compound & space group & system & theory & remark & result \\
\hline
Sr3As2P & P-62m & - & DFT (PBEsol) & - & E$_{form}$ -1.1 eV atom⁻¹ \\
BaCaAg2Sn2 & Imm2 & -2.25% biaxial strain in the (100) plane & mBEEF & - & atomic volume 27 Å³/atom \\
CaPd$_2$Al & #59 & - & r2SCAN meta-GGA & doubtful & DOS within ~0.2 eV of E$_F$ 0.342 states/eV per atom \\
CdGa$_4$P$_4$Se & #160 & +5.4% shear strain between [1-100] and [11-20] & r2SCAN+D3(BJ)-ATM & - & E$_{strain}$ 9.905 meV/atom; shearing stress (τ) 2.743 GPa \\
Au$_2$AsPSe$_8$ & #5 & - & DFT (PBEsol) & - & frequency of the lowest Γ-point optical mode (negative values denote imaginary frequencies) -36.17 cm⁻¹ \\
Ag$_2$Ga$_2$S$_3$Te & #5 & +0.75% biaxial strain in the (010) plane & PET-OMat-S (machine-learned potential) & without LO-TO splitting & top zone-centre optical mode 313 cm⁻¹ \\
Au5Ag & P4/mmm & - & r2SCAN meta-GGA & - & DOS within ~0.2 eV of E$_F$ 0.281 states/eV per atom; Drude ħω_p (rms average over x, y and z) 8.778 eV; ω$_p$ (basal plane) 9.100 eV; bare c-axis plasma frequency ω$_p$,c 8.095 eV; direction-averaged ρλ 8.934 10⁻¹⁶ Ω m²; resistivity–mean free path product in the basal plane 8.302 10⁻¹⁶ Ω m² \\
PdAlO2 & R-3m & - & BEEF-vdW & - & second-order elastic constant C$_{33}$ 551.2 GPa; second-order elastic constant C$_{44}$ 50.52 GPa; Voigt-Reuss-Hill Poisson ratio ν$_{VRH}$ 0.278; polycrystalline longitudinal elastic wave velocity v$_l$ 6.880 km s⁻¹; polycrystalline transverse sound velocity 3.817 km s⁻¹; Debye temperature (elastic) 572.0 K \\
La$_2$InCu & #225 & - & HSE06 hybrid DFT & - & frequency of the lowest Γ-point optical mode (negative values denote imaginary frequencies) 38.67 cm⁻¹ \\
Sc3H2FBr3I3 & Cm & - & B3LYP & - & computed electronic band gap 3.6 eV \\
TiNbCr$_4$ & #216 & - & r2SCAN meta-GGA & without LO-TO splitting & top zone-centre optical mode 417 cm⁻¹ \\
Ag$_2$ZnSiS$_2$Se$_2$ & #5 & - & HSE06 hybrid DFT & - & frequency of the lowest Γ-point optical mode (negative values denote imaginary frequencies) 47.61 cm⁻¹ \\